We ran r2SCAN on the strontium rhodium oxide Sr2RhO5 (space group Pnma) and found that its conduction-band density-of-states effective mass is 6.9 mₑ, its N_C (300 K) is 4.6e+20 per cm³, its energy separation to the next conduction band of the same spin is 0.00 eV, its hole effective mass is 13 mₑ, its DOS effective mass m*_DOS (holes) is 15 mₑ and its valence-band effective DOS at room temperature is 1.5e+21 per cm³.
We ran r2SCAN on the rubidium titanium fluoride Rb2TiF8 (space group C2/m) and found that its conduction-band density-of-states effective mass is 24 mₑ, its N_C (300 K) is 2.9e+21 per cm³, its energy of the next conduction band above the lowest one is 2.08 eV, its hole effective mass is 11 mₑ, its DOS effective mass m*_DOS (holes) is 11 mₑ and its valence-band effective DOS at room temperature is 8.9e+20 per cm³.
We ran r2SCAN on the lithium calcium yttrium sulfide LiCaYS3 (space group C2/m) and found that its conduction-band density-of-states effective mass is 0.49 mₑ, its N_C (300 K) is 8.5e+18 per cm³, its energy of the next conduction band above the lowest one is 0.86 eV, its hole effective mass is 1.1 mₑ, its DOS effective mass m*_DOS (holes) is 2.4 mₑ and its valence-band effective DOS at room temperature is 9.2e+19 per cm³.
We ran r²SCAN+U+rVV10 on the rubidium zinc titanium chloride RbZnTiCl6 (space group C2) and found that its conduction-band density-of-states effective mass is 19 mₑ, its N_C (300 K) is 2.1e+21 per cm³, its energy separation to the next conduction band of the same spin is 0.07 eV, its DOS effective mass m*_DOS (holes) is 18 mₑ, its valence-band effective DOS at room temperature is 1.9e+21 per cm³ and its energy separation to the next valence band of the same spin is 1.53 eV.
When Gd3K3P4S16 (space group C2/c) is calculated with r²SCAN+rVV10, the conduction-band density-of-states effective mass is 7.6 mₑ, the N_C (300 K) is 5.3e+20 per cm³, the energy separation to the next conduction band of the same spin is 0.00 eV, the energy distance to the bottom of the conduction band of opposite spin is 0.07 eV, the hole effective mass is 5.9 mₑ and the DOS effective mass m*_DOS (holes) is 5.0 mₑ.
When C13H8ClF2NO (space group P-1) is calculated with r²SCAN+rVV10, the conduction-band density-of-states effective mass is 8.8 mₑ, the N_C (300 K) is 6.6e+20 per cm³, the energy of the next conduction band above the lowest one is 0.08 eV, the hole effective mass is 3.5 mₑ, the DOS effective mass m*_DOS (holes) is 3.5 mₑ and the valence-band effective DOS at room temperature is 1.7e+20 per cm³.
When Rb2KTcO4 (space group I-4) is calculated with r2SCAN, the conduction-band density-of-states effective mass is 1.9 mₑ, the N_C (300 K) is 6.8e+19 per cm³, the energy of the next conduction band above the lowest one is 0.65 eV, the hole effective mass is 11 mₑ, the DOS effective mass m*_DOS (holes) is 20 mₑ and the valence-band effective DOS at room temperature is 2.2e+21 per cm³.
When the magnesium rhodium fluoride MgRhF6 (space group P312) is calculated with r2SCAN, the conduction-band density-of-states effective mass is 14 mₑ, the N_C (300 K) is 1.3e+21 per cm³, the energy separation to the next conduction band of the same spin is 2.12 eV, the hole effective mass is 15 mₑ, the DOS effective mass m*_DOS (holes) is 18 mₑ and the valence-band effective DOS at room temperature is 2e+21 per cm³.